Simulation summary

SnSi<sub>2</sub>C<sub>3</sub> (space group P3m1) by GGA-PBEsol → effective mass of electrons 0.37 m0
rock-salt LiCl, +2% (001) biaxial strain, out-of-plane dimension fixed by r²SCAN → low-frequency dielectric constant 15.9; vs expt.: unstrained LiCl (Fm-3m): static permittivity 11.05 (static)
Ga3AlN3P (space group P3m1) by MACE-MPA-0 (machine-learned potential) → elastic stiffness c44 57.91 GPa
PtCu (space group P-6m2) by GGA-PBE → average volume per atom 14.1 Å³/atom
Ba2FeF6 (space group Cmce) by PBE+U → lattice constant a 16.32 Å, length of lattice vector b 5.935 Å, lattice constant c 5.935 Å
Cs2PbSnCl6 (space group P4/m) by GGA-PBEsol → computed lowest direct bandgap 1.280 eV
CoVAsO<sub>6</sub> (space group Cc) by HSE06 → computed energy band gap 2.78 eV
BiSbSe<sub>2</sub>Te (space group R3m), -1.5% equibiaxial strain in (0001) by PBE+D3(BJ) → E<sub>strained</sub> − E<sub>unstrained</sub> 3.271 meV/atom, average in-plane stress (σ<sub>xx</sub> + σ<sub>yy</sub>)/2 (tensile > 0) -1.227 GPa